DFT results

## pair of neutral Fe and Pd atoms in vacuum, lowest electronic state found, unrestricted calculation
scalar-relativistic r2SCAN results
S² expectation value at an internuclear distance of 1.3 Å: 2.02
S² expectation value at an internuclear distance of 1.4 Å: 6.02
S² expectation value at an internuclear distance of 1.5 Å: 6.03
S² expectation value at an internuclear distance of 1.6 Å: 6.04
S² expectation value at an internuclear distance of 1.8 Å: 6.05
S² expectation value at an internuclear distance of 2 Å: 6.08

## (Mg, V)-codoped w-AlN with Mg on 8.33% and V on 4.17% of cation sites, σ = 0, single SQS configuration, Al42Mg4V2N48
r2SCAN+rVV10 results
ECN(N): 3.9
mean N bond length: 1.893 Å

## OH- and H-passivated Si(100)-2×1 (one of each per dimer, OH lining one side of the row and H the other), Hf atom (bonded to 4 I, and to O of the surface) of intact adsorbed HfI4, coverage 0.85 × 10¹⁴ cm⁻²
HSE06 ΔSCF on r2SCAN+rVV10 geometries results
remark: its lab check passed, but had no case like this; its calibration, in a metal, may not carry over; less sure, as electrons probably drifted into a level that the hole pulls down; less sure for a transition metal in a compound
Hf 4f7/2 binding energy (referenced to the vacuum level of the adsorbate-free surface, calibrated to one measured line): 21.63 eV

## a free-standing (001) film of 6 cation layers cut from monoclinic (P21/c) Hf0.5Zr0.5O2, Hf and Zr in alternate planes, with 3 H2O taken up on each face per 27 Å² cell
r2SCAN+rVV10 results
remark: not checked against measurements; some molecules are loosely bound and turn easily; sensitive to the arrangement of H
mean QTAIM charge of the cations in cation plane 1 from the surface with the higher vacuum level: 2.68 e
mean QTAIM charge of the cations in cation plane 2 from the surface with the higher vacuum level: 2.66 e
mean QTAIM charge of the cations in cation plane 3 from the surface with the higher vacuum level: 2.66 e
mean QTAIM charge of the cations in cation plane 4 from the surface with the higher vacuum level: 2.66 e
mean QTAIM charge of the cations in cation plane 5 from the surface with the higher vacuum level: 2.66 e
mean QTAIM charge of the cations in cation plane 6 from the surface with the higher vacuum level: 2.66 e

## low-density non-crystalline InGaZnO4 (mass density 4.75 g/cm³), metal with a share of the trapped electrons at an O vacancy (charge 0)
LAK ΔSCF on r2SCAN geometries results
remark: not checked against measurements; a learned potential made the glass; some sites aren't minima in HSE06; some sites include a lasting rearrangement of the glass
mean Ga 2p core-level binding-energy shift over 16 Ga sites (relative to the Ga mean in the defect-free film): -0.45 eV
Ga 2p XPS binding-energy shift from the element's average in the defect-free film (lowest of 16 sites occupied by Ga): -0.92 eV
Eb(Ga 2p, highest of 16 Ga sites) − Eb(Ga 2p, defect-free film mean): -0.03 eV
1σ of the Ga 2p CLS (N = 16 sites with Ga as that atom): 0.31 eV
mean In 3d core-level binding-energy shift over 32 In sites (relative to the In mean in the defect-free film): -0.23 eV
In 3d XPS binding-energy shift from the element's average in the defect-free film (lowest of 32 sites occupied by In): -1.03 eV

## gas-phase reaction [MgF2]2 → 2 MgF2
a collision-limit estimate on r2SCAN-D4//PBE0-D3(BJ) results
remark: not checked against measurements
upper bound on log10(k∞/s⁻¹) at 200 °C: -11.2
upper bound on log10(k∞/s⁻¹) at 300 °C: -6.3
upper bound on log10(k∞/s⁻¹) at 400 °C: -2.9

## pair of neutral B and Mg atoms in vacuum, lowest state found, referenced to the free atoms
scalar-relativistic CCSD(T) results
remark: not checked against measurements
interaction energy ΔE_int at 1.3 Å: 8.866 eV
interaction energy ΔE_int at 1.4 Å: 6.137 eV
interaction energy ΔE_int at 1.5 Å: 4.124 eV
interaction energy ΔE_int at 1.6 Å: 2.694 eV
interaction energy ΔE_int at 1.8 Å: 1.096 eV
interaction energy ΔE_int at 2 Å: 0.105 eV

## SiH3(NEt2) adsorbed on bare CoSi2(111), ending in a Si-Co-Si trilayer, molecular adsorbate, areal density 0.91 nm⁻²
r2SCAN+rVV10 results
remark: at best metastable, as a reacted form is lower in r2SCAN+rVV10
adsorption-induced deformation energy of the surface: 0.10 eV
adsorbate contribution to the deformation energy: 0.46 eV
interaction energy between the distorted adsorbate and distorted surface: -1.64 eV
dispersion component of the adsorption energy from the nonlocal correlation functional: -0.56 eV